{"formula": "BeZnO2", "sg": "Pna21", "xc": "DFT (r2SCAN)", "volume [Å³ per atom]": 9}
{"formula": "Ta2CoSi2", "sg": "C2/m", "xc": "r2SCAN+rVV10", "formation energy [eV per atom]": -0.6}
{"formula": "MgCN2", "sg": "R-3m", "xc": "derived from AMSET without the carriers' screening of phonons (r2SCAN's bands fitted to HSE06's, with spin-orbit coupling), and from the phonons' Boltzmann equation (r2SCAN+rVV10)", "peak figure of merit with holes at 600 K for the lattice scaled from 300 K": 0.0254}
{"formula": "inverse perovskite AlSc3C", "xc": "r2SCAN, intrinsic part, bands filled at 300 K", "spin Hall conductivity in r2SCAN with the spin along its own flow [ħ/e S/cm]": 0, "spin Hall conductivity in r2SCAN [ħ/e S/cm]": -12}
{"formula": "Sn3AgCa3", "sg": "Imm2", "xc": "phonons alone in r2SCAN, at 300 K", "mean free path of electrons at 300 K in r2SCAN [nm]": 4.8}
{"formula": "BeZnS2", "sg": "I-42d", "xc": "DFT (r2SCAN)", "lattice thermal conductivity along a at 300 K by the Boltzmann equation in r2SCAN [W/(m K)]": 21.27, "lattice thermal conductivity along b at 300 K by the Boltzmann equation in r2SCAN [W/(m K)]": 21.27, "lattice thermal conductivity along c at 300 K by the Boltzmann equation in r2SCAN [W/(m K)]": 20.95, "free path beyond which half of the heat is carried at 300 K by the Boltzmann equation in r2SCAN [nm]": 243.7, "mean lattice thermal conductivity with one isotope of each element at 300 K by the Boltzmann equation in r2SCAN [W/(m K)]": 22.24, "share of the heat-carrying phonons' scattering that is by four-phonon collisions at 300 K by the Boltzmann equation in r2SCAN [%]": 7.0}
{"formula": "Bi2Sr2O2S3", "sg": "C2/m", "xc": "hybrid DFT (HSE06)", "highest vibration at Γ, without the longitudinal shift, in HSE06 [cm⁻¹]": 591, "scattering efficiency of the strongest Raman line above 50 cm⁻¹ in HSE06 [10⁻⁹ per cm and steradian]": 2402.8, "scattering efficiency of all the Raman lines above 50 cm⁻¹, longitudinal ones aside, in HSE06 [10⁻⁹ per cm and steradian]": 6887.9, "share of the strongest Raman line in the spectrum's area, in HSE06 [%]": 35, "frequency of the strongest Raman line in HSE06 [cm⁻¹]": 255}
{"formula": "RhCd2Pb", "sg": "Fm-3m", "case": "(311) surface", "xc": "DFT (r2SCAN)", "surface energy [J/m²]": 0.1}